Crystal, Space group, Case, Theory, Remark, Result
defect chalcopyrite CdAl2Te4, "I-4, tetragonal", -, HSE06 hybrid DFT, doubtful: it includes the strain energy of another functional's geometry, ΔH_f -0.60 eV per atom
TaNi, "P4/nmm, tetragonal", "(001) biaxial strain, ε = +0.75%", EAM (force field), -, lowest zone-center optical phonon frequency (negative if imaginary) 110.3 cm-1
MoVP, "P-62m, hexagonal", -, MACE-MPA-0 (machine-learned potential), without LO-TO splitting, maximum zone-center phonon frequency (no LO-TO splitting) 433 cm-1
strontium aluminum niobate, "I4/m, tetragonal", -, AM05, doubtful: it includes the strain energy of another functional's geometry, ΔH_f -2.98 eV per atom
FrAgCu2Se2, "C2/m, monoclinic", "(010) biaxial strain, ε = -2%", GGA-PBEsol, -, calculated E_gap 1.53 eV
Nb5In, P-62m, -, PET-OMat-S (machine-learned potential), -, lowest zone-center optical phonon frequency (negative if imaginary) -63.03 cm-1
ordered Ge0.25Sn0.625Si0.125, "Cmm2, orthorhombic", -, DFT-LDA, -, atomic volume 29.9 A^3/atom
V2Al3, "C2/m, monoclinic", uniaxially strained by -1% along [001], r2SCAN meta-GGA, -, lattice parameter a 9.102 Å; unit-cell parameter b 3.402 Å; unit-cell edge length c 6.361 Å; density 4.253 g cm⁻³; average distance from each atom to its closest neighbor 2.602 Å; min. V–1NN distance 2.533 Å
CdZn2In2O6, "R3m, rhombohedral", under an applied pressure of 2.5 GPa, HSE06 hybrid DFT, -, atomic volume 13.2 A^3/atom
Na4HClBr2, "P2/m, monoclinic", -, SevenNet-0 (machine-learned potential), without LO-TO splitting, maximum zone-center phonon frequency (no LO-TO splitting) 598 cm-1
Pd7Cd, Fm-3m, -, HSE06 hybrid DFT, -, ΔH_f -0.20 eV per atom
Sr2BiH2, "I4/mmm, tetragonal", -, SevenNet-0 (machine-learned potential), doubtful: it relaxed to a cell whose proportions differ from the given one's by over 8%, lowest zone-center optical phonon frequency (negative if imaginary) 64.57 cm-1